crystal & symmetry & theory & calculated bandgap [eV] \\
\hline
LaN2Ti & P4/mmm, #123 & HSEsol+SOC & 0.00 \\